DFT results

Within LDA, the (0 0 1) Al2Ga surface in C2/c (6.9-Å-thick slab) is found to have a work function of 4.1 eV.
The (11-20) surface of VSiC2 in P3m1 (4.7 Å film) was studied in GGA-PBE, where its work function equals 4.6 eV.
The (100) surface of CaBGeP in P4/nmm (10.0 Å film) was studied in LDA, where its work function equals 4.0 eV.
Within GGA-PBEsol, the (0 1 0) Al2BaIn2 surface in Imm2 (4.7-Å-thick slab) is found to have a work function of 3.7 eV.
Within RPBE, the (1 1 0) MoNW surface in P2/m (9.9-Å-thick slab) is found to have a work function of 3.9 eV.
Within GGA-PBEsol, the (1 0 0) Ti2W3 surface in C2/m (12.9-Å-thick slab) is found to have a work function of 4.4 eV.
Within GGA-PBEsol, the (1 1 0) B2 AgSc surface (12.0-Å-thick slab) is found to have a work function of 3.7 eV.
the (11-20) palladium(II) selenide surface in P63/mmc (3.9-Å-thick slab) was studied in MS2, where its work function equals 4.8 eV.
the (1 1 1) L12 FeNi3 surface in Pm-3m (4.1-Å-thick slab) was studied in vdW-DF-cx, where its work function equals 5.0 eV.
A (10-10) thin film of iron monosilicide (t ≈ 7 Å, outermost Si atoms replaced with Pb) was studied in LDA, where its work function equals 4.5 eV.
Within GGA-PBEsol, the (1 1 0) Hg2Mg surface in I4/mmm (10.8-Å-thick slab) is found to have a work function of 4.0 eV.
Within BLYP, the (10-10) surface of RuNi2Si6 in P-3m1 (13.3 Å film) is found to have a work function of 4.3 eV.
A (11-20) thin film of CSTa2 (approximately 8 Å thick, indexed in the unit cell of the ordered structure) was studied in GGA-PBE, where its work function equals 4.0 eV.
A sheet of GaCCl in P-3m1 (1 layer) was studied in optB88-vdW, where its work function equals 6.1 eV.
the (11-20) CSi3 surface in R3m (4.9-Å-thick slab) was studied in r²SCAN, where its work function equals 5.2 eV.
A (001) film of In (about 11 Å thick, with Sn for the outermost In) was studied in r²SCAN, where its work function equals 4.2 eV.